DFT-r2SCAN predicts that Cu5Zn3 (P4/mmm) has a mean Bader basin volume (Cu) of 12.3 Å³ and a mean Bader basin volume (Zn) of 12.0 Å³. DFT-r2SCAN predicts that Sr3Ag8In3 (Immm) has a width of hyperbolic range of 0.00 eV and a mean interband ε2 from 800 to 2500 nm of 49. r2SCAN+rVV10 predicts that Ca2InBi6 (C2/m) has a quadrupole coupling size (In) of 97.3 MHz and a highest NQR line (In) of 15.5 MHz. r2SCAN+rVV10 gives La2RuSi (R3m) a nearest neighbours (Ru–Si) of 2.43 Å, a nearest neighbours (La–Ru) of 3.06 Å and a nearest neighbours (La–Si) of 3.08 Å. DFT-r2SCAN predicts that ScSnTaO6 (P42nm) has an electrons per atom (filled shells, Ta 5d) of 2.3, a band centre from the valence band top (filled shells, Ta 5d) of -3.89 eV, an electrons per atom (filled shells, O 2p) of 5.0 and a band centre from the valence band top (filled shells, O 2p) of -2.49 eV. r2SCAN+rVV10 gives Na2TlInSe4 (I-4) an elastic constant (C11) of 51.9 GPa, an elastic constant (C12) of 25.6 GPa, an elastic constant (C13) of 24.6 GPa, an elastic constant (C33) of 19.0 GPa, an elastic constant (C44) of 12.4 GPa and an elastic constant (C66) of 1.3 GPa. DFT-r2SCAN gives Nd3CuSnS7 (P63) an electrons per atom (filled shells, Nd 5d) of 1.8, an electrons per atom (filled shells, Cu 3d) of 9.7, a band centre from the valence band top (filled shells, Cu 3d) of -1.61 eV, an electrons per atom (filled shells, Sn 5s) of 1.2, a band centre from the valence band top (filled shells, Sn 5s) of -8.67 eV and an electrons per atom (filled shells, Sn 5p) of 1.9. DFT-r2SCAN predicts that GdRe4Si2 (Pnnm) has an elastic constant (C11) of 331 GPa, an elastic constant (C12) of 211 GPa, an elastic constant (C13) of 215 GPa, an elastic constant (C22) of 365 GPa, an elastic constant (C23) of 158 GPa and an elastic constant (C33) of 397 GPa. DFT-r2SCAN gives Np2Ti2O5S2 (I4/mmm) an electrons per atom (filled shells, O 2p) of 4.8, a band centre from the valence band top (filled shells, O 2p) of -5.35 eV, an electrons per atom (filled shells, S 3p) of 4.5 and a band centre from the valence band top (filled shells, S 3p) of -3.25 eV. DFT-r2SCAN gives Fr2K(CO3)2 (C2/m) an electrons per atom (filled shells, K 3p) of 6.0, a band centre from the Fermi level (filled shells, K 3p) of -12.19 eV, an electrons per atom (filled shells, C 2p) of 1.4, a band centre from the Fermi level (filled shells, C 2p) of -5.95 eV, an electrons per atom (filled shells, O 2p) of 4.8 and a band centre from the Fermi level (filled shells, O 2p) of -3.17 eV. DFT-r2SCAN predicts that Hf3Pd5 (P4/mmm) has an interband ε2 (3 eV) of 12 and an interband ε2 (5 eV) of 15. DFT-r2SCAN gives BaIr2In2 (I4/mmm) a bulk modulus of 99 GPa. DFT-r2SCAN gives Y4CuS3 (Cmmm) a permittivity at 633 nm (ε1) of -2.2 and a permittivity at 633 nm (ε2) of 10. DFT-r2SCAN gives Zr9O2N4 (P-3c1) (remark: metallic, and in good metals electrons carry most of the heat) an electronic thermal conductivity by Wiedemann Franz at 300 K of 12 W/(m K), a bulk over shear modulus of 1.67, a longitudinal sound speed of 7.17 km/s, a transverse sound speed of 4.14 km/s, a mean sound speed of 4.60 km/s, a Debye temperature of 562 K and a minimum lattice thermal conductivity of 1.4 W/(m K). r2SCAN shifted to the HSE06 gap gives AgBi6O4(AsO4)4 (P-1) a calculated onset above band gap of 0.16 eV, an onset of direct absorption at 10 per μm of 5.19 eV, a direct absorption at 589 nm of 3.1 per μm and an efficiency of an ideal solar cell 0.5 μm thick by direct absorption of 19.3 %. DFT-r2SCAN gives Gd3Pt2Si4 (C2/m) a nearest neighbours (Pt–Si) of 2.36 Å, a nearest neighbours (Si–Si) of 2.36 Å and a nearest neighbours (Gd–Si) of 3.10 Å.